Task: estimate the ωB97X-D3(BJ) result for gaseous GaF2(OH)⁻ (doublet, anion of: difluoro(hydroxo)gallium).
Answer: Hirshfeld charge q(Ga) 0.21 e, Hirshfeld charge on each F atom -0.42 e, Hirshfeld charge on the hydroxyl group -0.37 e, Ga Hirshfeld spin population 0.77, minimum Hirshfeld atomic spin population ρ$_s$(F) 0.06 and maximum Hirshfeld atomic spin population for F 0.07

Q: What does ωB97X-D3(BJ) give for gaseous GaH(NH2)2⁺ (doublet, cation of: diamidohydridogallium)?
A: The Hirshfeld charge q(Ga) is 0.68 e, the Hirshfeld charge on the terminal H atom bonded to the central Ga is -0.04 e, the lowest Hirshfeld group charge among the amido ligands is -0.02 e, the highest net Hirshfeld charge of any amide (NH2) ligand is 0.39 e, the Ga Hirshfeld spin population is 0.01 and the Hirshfeld atomic spin population of the lone hydrogen atom on the central gallium is 0.00.